crystal & system & theory & remark & electronic energy of reaction [eV] & Gibbs free energy of reaction at 200 °C and 1 bar partial pressure of each gas [eV] & Gibbs free energy of reaction at 300 °C and 1 bar partial pressure of each gas [eV] & Gibbs free energy of reaction at 400 °C and 1 bar partial pressure of each gas [eV] \\
\hline
conversion of one W(C6H6)2(g) with 6 (CH3)2NNH2(g) to W(s), releasing 6 CH3NCH2(g), 6 HCN(g) and 6 CH4(g) & - & rev-vdW-DF2 & this method missed its lab check, putting depositions too far uphill & 2.34 & -7.63 & -9.44 & -11.24 \\
reaction Ni(Me-amd)2(g) + 4 H2O2(g) → Ni(s) + 4 CO2(g) + 4 HCN(g) + 11 H2(g) & Me-amd: N,N'-dimethylacetamidinate & rev-vdW-DF2 & this method missed its lab check, putting depositions too far uphill & -3.42 & -14.41 & -16.18 & -17.98 \\
reaction Mo((CH3)3CN)2(N(CH3)2)2(g) + 2 SiH4(g) → MoSi2(s) + 2 CH3C(CH2)CH3(g) + 2 CH3NCH2(g) + 6 H2(g) + N2(g) & - & optB88-vdW//rev-vdW-DF2 & this method missed its lab check, putting depositions too far uphill & 2.68 & -3.31 & -4.37 & -5.45 \\
reaction Co(Me-amd)2(g) + 8 H2O(g) → Co(s) + 4 CO2(g) + 4 HCN(g) + 15 H2(g) & Me-amd: N,N'-dimethylacetamidinate & RPBE//rev-vdW-DF2 & this method missed its lab check, putting depositions too far uphill & 8.63 & -2.53 & -4.21 & -5.93 \\